Calculated properties

Ag₄Cu₃Al intermetallic in I4/mmm, tetragonal / PBEsol / lowest optical phonon at the zone centre (negative if imaginary) 89.27 cm⁻¹